MgFeS2 (R-3m) was studied in DFT-r2SCAN, where its largest atomic moment equals 3.45 μB, its magnetisation equals 0.00 T and its lead of parallel spins over the best other order equals -64 meV per magnetic atom.